First-principles data

Within HSE06 (CP2K, on relaxed structures, mesh: 1, spin orbit: False), P hopping along Ge(for Si¹⁺)-O-Si⁴⁺ at a Si(111)/SiO2 interface, model A (across 35: Si-O-Si 151°) is found to have an E_f (relative to the atom in c-Si) of 1.49 eV.
the boron dopant replacing silicon at site 4 of atomic plane 4 (coordinated by 4 Si) at the interface between silicon and amorphous Ti0.50Si0.50, sample 14 was studied in r2SCAN, where its change in volume relative to the undoped structure equals -10.9 Å^3, its energy change remaining after removal of the dopant equals 6e-05 eV and its magnitude of the residual volume change ΔV_res after dopant removal equals 0.23 Å^3.
Within HSE06, Si migration along CH2–Si⁴⁺–O (CH2 substituting for O) at the Si(001)/SiO2 interface (model A, around site 7, Si–O–Si angles 131° and 134°) is found to have an E_f (relative to the atom in c-Si) of 4.79 eV, a reaction energy of the hop of -1.34 eV and an E_m of 0.88 eV.
atomic oxygen on the Rh monolayer supported on Au(111) at a strain of +1% was studied in BEEF-vdW (VASP, free layers: 2, k points: 12, layers: 4), where its O chemisorption energy at 1/4 ML equals -2.76 eV and its incremental adsorption energy of O from 1/4 to 1/2 ML coverage equals -2.16 eV.
Within kinetic Monte Carlo on PET-MAD (a learned potential), oxygen on a monolayer of Rh on Ru(0001), after 10 L of O2 at 450 K is found to have an oxygen coverage of 0.64 ML.
Within r2SCAN (our DFT code, on a learned potential's structure, mesh ang: 28, transmission mesh ang: 130), a Σ3(111) grain boundary in Cu with O in hole 3, in a 3-fold cell is found to have a grain boundary specific resistivity of 1.805 fΩ m².
Within HSE06, Te hopping along O-Si⁴⁺-O in amorphous SiO2, model C (around 38: Si-O-Si 127° and 138°) is found to have an E_f (relative to the atom in c-Si) of 1.55 eV, a reaction energy of the hop of -1.82 eV and an E_m of 0.53 eV.
the Ru (31-40) grain boundary was studied in PET-MAD (a learned potential), where its grain-boundary energy γ_GB equals 1.551 J/m2 and its excess volume per unit area equals 0.246 Å.
Mo Σ13(510) GB (×2 cell) + S_i (site 1) + O_i (site 2) was studied in r2SCAN (CP2K, on a learned potential's structure, mesh ang: 28, transmission mesh ang: 130), where its grain boundary specific resistivity equals 0.852 fΩ m².
a Σ5(210) GB in Mo with S substituted at the compressed site was studied in PET-MAD (a learned potential, grain ang: 10.5, relaxed ang: 7.5), where its segregation energy normalised per defect equals -2.04 eV, its grain-boundary energy γ_GB equals 0.48 J/m2 and its excess volume per unit area equals 0.874 Å.
Within HSE06 (VASP, on relaxed structures, arrangements: 3, test path: True), P migration along Si³⁺-O-Si⁴⁺ at the Si(110)/SiO2 interface under +3.5% strain (model A, across site 19, Si-O-Si angle 143°) is found to have an E_m of 0.13 eV.
Within r2SCAN (CP2K, on a learned potential's structure, mesh ang: 28, transmission mesh ang: 130), the O-doped Mo Σ7(123) grain boundary (interstitial site 1) is found to have a grain boundary specific resistivity of 1.104 fΩ m².
Within HSE06 (VASP, on relaxed structures, cutoff ev: 600, fock grid: Normal, force limit: 0.02, mesh: 1), amorphous SiO2 (structure E, charge -1) with F migrating along O-Si⁴⁺-O around site 33 (Si-O-Si bridge angles 121° and 164°) is found to have an E_m of 2.36 eV.
a substitutional selenium dopant at the amorphous-Ti0.50Si0.50-on-Si contact (wide sample 4, atomic layer 1, Si site 5, neighbouring atoms: 3 Ti and 2 Si) was studied in HSE06+SOC, where its segregation energy with respect to a bulk site equals -2.12 eV and its change in electron Schottky barrier height equals -0.028 eV.
O-covered Co(0001) under a strain of -2% was studied in r2SCAN (our DFT code, four layers), where its O chemisorption energy at 1/4 ML equals -2.67 eV and its incremental adsorption energy of O from 1/4 to 1/2 ML coverage equals -1.73 eV.
oxygen on a monolayer of Re on Tc(0001) was studied in the mean of r2SCAN and BEEF-vdW, where its O chemisorption energy at 1/4 ML equals -3.43 eV, its incremental adsorption energy of O from 1/4 to 1/2 ML coverage equals -3.36 eV, its differential adsorption energy of oxygen on going from 1/2 to 1 monolayer equals -2.89 eV, its ΔΦ at 1/4 ML equals 0.16 eV, its perpendicular O–substrate stretch at θ = 1/4 ML equals 546 1/cm and its energy change ΔE for reversing the order of the top two layers beneath an oxygen adlayer equals -0.21 eV atom⁻¹.
Within HSE06+SOC, P for Si in plane 1 (site 1, with 2 Ge and 2 Si as neighbours) at a contact of amorphous Ti0.33(Si,Ge)0.67 on Si0.5Ge0.5, sample 2 is found to have a segregation energy with respect to a bulk site of -1.07 eV and a change in electron Schottky barrier height of -0.250 eV.
Within r2SCAN (CP2K, on a learned potential's structure, mesh ang: 28, transmission mesh ang: 130), the (210) symmetrical tilt boundary (Σ = 5) in copper is found to have a grain boundary specific resistivity of 0.144 fΩ m².
Within a tunnelling model on HSE06+SOC, S for Ge in the film (site 7, with 4 Ti and 1 Ge as neighbours) at a contact of amorphous Ti0.50Ge0.50 on Ge, sample 2 is found to have a log₁₀[ρ_c/(Ω cm²)] of -9.11.
sample 13 of Si0.5Ge0.5 contacted by amorphous Ti0.50(Si,Ge)0.50 with the Si atom at site 1 of plane 3 (adjacent to 1 Ge and 3 Si) replaced by B was studied in r2SCAN (our DFT code, on VASP's structure), where its segregation energy with respect to a bulk site equals -0.22 eV and its change in electron Schottky barrier height equals 0.240 eV.
Within r2SCAN, a (10-11) grain boundary in Ru with C at interstitial site 1, in a 2-fold supercell is found to have a segregation energy normalised per defect of -0.61 eV, a grain-boundary energy γ_GB of 0.2 J/m2, an excess volume per unit area of 0.255 Å and a grain boundary specific resistivity of 0.552 fΩ m².
Within HSE06+SOC, the As-for-Si substitution at plane 5, site 8 (4-fold coordinated by Si) in wide sample 1 of the a-Ti0.50Si0.50-on-Si contact is found to have a segregation energy with respect to a bulk site of -0.32 eV and a change in electron Schottky barrier height of -0.433 eV.
the O-covered Ru–Tc–Ru(0001) surface under a strain of +2% was studied in the mean of r2SCAN and BEEF-vdW, where its O chemisorption energy at 1/4 ML equals -3.01 eV, its incremental adsorption energy of O from 1/4 to 1/2 ML coverage equals -2.24 eV and its energy change ΔE for reversing the order of the top two layers beneath an oxygen adlayer equals -0.23 eV atom⁻¹.
Within HSE06 (VASP, on relaxed structures, arrangements: 3, cutoff ev: 600, fock grid: Normal, force limit: 0.015), H hopping along P(for O)-Si⁴⁺-CH2(for O) in amorphous SiO2, model E (around 31: Si-O-Si 120° and 120°) is found to have an E_f (relative to the atom in c-Si) of -2.91 eV.
Within CCSD(T) (Psi4, basis: cc-pV(T+d)Z), the insertion reaction GeH(NH2) + FH2Si–Cl → FH2Si–GeH(NH2)–Cl is found to have a reaction energy E_rxn of -51.07 kJ mol⁻¹.
the tin dopant replacing silicon at site 3 of atomic plane 5 (coordinated by 4 Si) at the interface between silicon and amorphous Ni0.50Si0.50, sample 4 was studied in HSE06+SOC, where its segregation energy with respect to a bulk site equals 0.06 eV and its change in electron Schottky barrier height equals -0.026 eV.
Within HSE06 (our DFT code, free layers: 4, k points: 16, layers: 7), chemisorbed oxygen on Al(111) is found to have an O chemisorption energy at 1/4 ML of -4.40 eV and a ΔΦ at 1/4 ML of -0.06 eV.
Within r2SCAN, a Σ3(111) grain boundary in W with O in hole 1 is found to have an excess volume per unit area of 0.450 Å and a grain boundary specific resistivity of 1.275 fΩ m².
a Σ3(111) grain boundary in Mo was studied in LDA (SIESTA, unrelaxed, basis: single-ζ polarised, mesh ang: 28, reach ang: 9, transmission mesh ang: 130), where its grain boundary specific resistivity equals 0.743 fΩ m².
Within CCSD(T) at the basis limit, CH2O release from H3Si-OCH2F is found to have a reaction barrier of 1.416 eV.
the insertion reaction BF + H3Si–Cl → H3Si–BF–Cl was studied in CCSD(T) at the basis limit, where its energy barrier of the insertion reaction equals 59.07 kJ mol⁻¹ and its reaction energy E_rxn equals -172.53 kJ mol⁻¹.
Within LDA (VASP, on a learned potential's structure, mesh ang: 21, spin orbit: True), a Σ17(223) grain boundary in Ir with H at interstitial site 2, C at interstitial site 3, substitutional N at the loose site and substitutional P at the tight site is found to have a segregation energy normalised per defect of -0.98 eV.